We ran PBEsol on B4N2AsP [P1] (+2% axial strain in the [001] direction) and found that its density of electronic states g(E) within roughly 0.2 eV on either side of the Fermi level is 0.155 states/eV per atom, its E_strain is 2.623 meV/atom and its uniaxial normal stress (compression negative) is 4.079 GPa.
We ran PBE+D3 on 2H-carborundum [P6_3mc] (from an initial WZ structure) and found that its E_form is -0.3 eV atom⁻¹. Experiment gives SiC (cubic, beta, F-43m) a formation enthalpy of -65.3 kJ/mol, or -0.338 eV/atom (298.15 K).
When zinc-blende ZnS (-1.2% biaxial strain parallel to (001)) is calculated with LDA, the min. optical phonon freq. at Γ (imag. as negative) is 299.0 cm⁻¹.
When Pb3SnS4 [P4/mmm] ((110) plane strained biaxially by +2.4%, remaining dimensions unchanged) is calculated with LAK, the calculated minimum direct energy gap is 0.738 eV.
We ran r2SCAN on IrPdNi2Si4 [Pm] (remark: doubtful: it includes the strain energy of another functional's geometry) and found that its E_form is -0.5 eV atom⁻¹.
When an atomically thin sheet of ordered SnPtS2Te1.5Se0.5 (uniaxial strain ε_xx = +4.5%, x ∥ shortest lattice vector) is calculated with revPBE (remark: doubtful), the work function Φ is 4.6 eV.
We ran PBE on ordered Mg0.5Zn0.5O [R3m] (+1.6% biaxial strain parallel to (0001)) and found that its ε(0) is 8.
We ran WC on ordered PtPdGe0.5Si1.5 [Pm] and found that its density of electronic states g(E) within roughly 0.2 eV on either side of the Fermi level is 0.268 states/eV per atom.
We ran PBEsol on Al2Ga4P3As3 [P1] (-3% uniaxial strain along [010]) and found that its V/N is 21 A^3/atom.
We ran PBEsol on CaCdF4 [P4/mmm] and found that its hole eff. mass (directional harmonic avg.) is 1.957 mₑ.
We ran MACE-MPA-0 (machine-learned potential) on MoCrO4 [Cmm2] (+1% axial strain in the [100] direction) (remark: doubtful: it relaxed to a cell whose proportions differ from the given one's by over 8%) and found that its V/N is 11 A^3/atom.
We ran PBE on ordered K0.8Na0.2Cl [C2/m] (-2% biaxial strain parallel to (001)) and found that its V/N is 29 A^3/atom.